DFT results

formula & space group & method & result \\
\hline
CrPd₈V₂ & #12 & DFT (r2SCAN) & magnitude of the Cr quadrupole coupling constant 3.07 MHz; highest ν_NQR(Cr) 1.77 MHz \\
Al₂Co₂IrMn₂Ni & #115 & DFT (r2SCAN) & manganese 3d density of states at the Fermi energy per eV per manganese atom 0.35; cobalt 3d density of states at the Fermi energy per eV per cobalt atom 0.28; nickel 3d density of states at the Fermi energy per eV per nickel atom 0.11; iridium 5d density of states at the Fermi energy per eV per iridium atom 0.33; aluminum 3p density of states at the Fermi energy per eV per aluminum atom 0.13 \\
Cr₅W₃ & #38 & DFT (r2SCAN) & smallest chromium–chromium separation d_min 2.59 Å; minimum W–Cr interatomic distance 2.59 Å \\
YIrP & I41md & DFT (r2SCAN) & yttrium 4d density of states at the Fermi energy per eV per yttrium atom 0.46; iridium 5d density of states at the Fermi energy per eV per iridium atom 0.46; phosphorus 3p density of states at the Fermi energy per eV per phosphorus atom 0.29 \\
Ba₅Ga₅Pb & #187 & DFT (r2SCAN) & ΔEf -0.6 eV atom⁻¹ \\
SrAg5In & I-4m2 & DFT (r2SCAN) & ρλ figure of merit along the worst transport axis 18.6 ×10⁻¹⁶ Ω m² \\
Ge₂S₃SnY₆ & #12 & DFT (r2SCAN) & elastic constant C11 153 GPa; elastic constant C12 34.1 GPa; elastic constant C13 23.8 GPa; elastic constant C22 118 GPa; elastic constant C23 62.3 GPa; elastic constant C33 129 GPa \\
Pd₃RhSe₈ & #166 & r²SCAN+rVV10 & L* 76; colour parameter a* 0.00; CIE 1976 b* coordinate 4; CIE 1976 a,b chroma 4 \\
CaRh2GaGe & P4/nmm & DFT (r2SCAN) & B0 125 GPa \\
C18H22N8O2S2 & P-1 & r²SCAN+rVV10 & electron effective mass at 17° from [01−1] 1.9 m0; electron effective mass at 13° from the normal to the bc plane 2.8 m0; electron effective mass me* (18° off the b-axis) 8.9 m0 \\
AlCoGd₃S₇ & #173 & DFT (r2SCAN) & hole effective mass mh* in the (001) plane 3.6 m0; effective hole mass along the crystallographic c axis 2.1 m0 \\
LaNi3GaB & P6/mmm & DFT (r2SCAN) & ratio of absorption cross-section to particle volume for a small sphere suspended in water at wavelengths of 400 to 700 nm 16 μm²/μm³; ratio of absorption cross-section to particle volume for a small sphere suspended in water at wavelengths of 700 to 1350 nm 7.7 μm²/μm³ \\
Co3MnS4 & P-43m & DFT (r2SCAN) & net magnetic moment μ 0.5 μ_B/atom \\
Ag₂Se₃U & #11 & r²SCAN+rVV10 & maximum sphere-projected spin moment 2.02 μ_B \\
C₁₂H₈B₂Br₂O₂ & #14 & r²SCAN+rVV10 & shear modulus μ 5.8 GPa; tensile modulus 15.4 GPa; Poisson's ratio ν 0.32; theoretical density 2.13 g/cm³; incompressibility K 13.6 GPa; universal anisotropy 3.1 \\
ordered In₀.₄Ga₀.₆ & #43 & DFT (r2SCAN) & ratio of absorption cross-section to particle volume for a small sphere suspended in water at wavelengths of 400 to 700 nm 4.6 μm²/μm³; ratio of absorption cross-section to particle volume for a small sphere suspended in water at wavelengths of 700 to 1350 nm 1.3 μm²/μm³ \\